We ran r²SCAN+rVV10 on Ag2 Ba3 K1 Li2 Po2 Te6 (Cmm2) and found that its magnetization M is 0.00 μ_B/atom.
When ZnBe7O8 (P3m1) is calculated with r²SCAN, the magnetization M is 0.00 μ_B/atom.
We ran r²SCAN on Co1 Ir1 Li2 Si2 Ti2 (I-42d) and found that its magnetization M is 0.00 μ_B/atom.
When B3 Bi1 C3 Lu1 Pt1 Sc1 (R3) is calculated with r²SCAN, the magnetization M is 0.00 μ_B/atom.